[PBEsol + transition-state theory with r²SCAN vibrations] Al2Ti (space group No. 65), Al-site vacancy, a < b setting (remark: the same calculation in r2SCAN missed its lab check on diffusion in compounds): log10 of the defect's own diffusion coefficient in cm²/s at 300 °C (along a) = -11.0
[RPBE + transition-state theory with r²SCAN vibrations] W (space group No. 229), vacancy (remark: the same calculation in r2SCAN missed its lab check on diffusion in compounds, but not in pure metals): log10 of the defect's own diffusion coefficient in cm²/s at 300 °C = -16.2
[PBEsol + transition-state theory with r²SCAN vibrations] the Si vacancy on Si/Ti-terminated FeB-type TiSi(010), ideal cut (remark: the same calculation in r2SCAN missed its lab check on pure metals' adatoms; this ideal face wouldn't be stable in equilibrium): log10 of the defect's own diffusion coefficient in cm²/s at 300 °C (along [001]) = -21.8, log10 of the surface mass-transport diffusivity δD in cm³/s at 100 °C (along [001], stoichiometric crystal) = -59.1, log10 of the surface mass-transport diffusivity δD in cm³/s at 300 °C (along [001], stoichiometric crystal) = -41.5, log10 of the surface mass-transport diffusivity δD in cm³/s at 400 °C (along [001], stoichiometric crystal) = -36.6
[RPBE + transition-state theory with r²SCAN vibrations] surface Al vacancy on Al-terminated Al4Ca(101) (I4/mmm phase), most stable bulk-truncated termination (remark: the same calculation in r2SCAN missed its lab check on pure metals' adatoms; this ideal face wouldn't be stable in equilibrium): log10 of the defect's own diffusion coefficient in cm²/s at 300 °C (across [010]) = -5.5, log10 of the surface mass-transport diffusivity δD in cm³/s at 100 °C (across [010], stoichiometric crystal) = -19.6, log10 of the surface mass-transport diffusivity δD in cm³/s at 300 °C (across [010], stoichiometric crystal) = -15.2, log10 of the surface mass-transport diffusivity δD in cm³/s at 400 °C (across [010], stoichiometric crystal) = -14.0
[PBEsol + transition-state theory with r²SCAN vibrations] Ni5Al3 (space group No. 65), complex of one Ni atom on an Al site and one Al vacancy, a < b setting (remark: the same calculation in r2SCAN missed its lab check on diffusion in compounds; a lower path may exist; a lower form of the defect may exist): log10 of the defect's own diffusion coefficient in cm²/s at 300 °C (along a) = -19.6
[RPBE + transition-state theory with r²SCAN vibrations] Zr3Al (space group Pm-3m), Al vacancy (remark: the same calculation in r2SCAN missed its lab check on diffusion in compounds): log10 of the defect's own diffusion coefficient in cm²/s at 300 °C = -17.5
[r²SCAN + transition-state theory with r²SCAN vibrations] Ru2Si (space group Pnma), interstitial Ru (remark: this method missed its lab check on diffusion in compounds; its lowest form is Ru on Si's site plus Si interstitial): log10 of the defect's own diffusion coefficient in cm²/s at 300 °C (along b) = -10.9
[PBEsol + transition-state theory with r²SCAN vibrations] Ni2Si (space group Pnma), Ni on Si's site paired with one Si vacancy (remark: the same calculation in r2SCAN missed its lab check on diffusion in compounds; a lower path may exist): log10 of the defect's own diffusion coefficient in cm²/s at 300 °C (along c) = -22.3